Ti6Al2C(111) surface in Fm-3m, 14.1 Å thick film
functional: PBEsol
E_vac − EF: 4.4 eV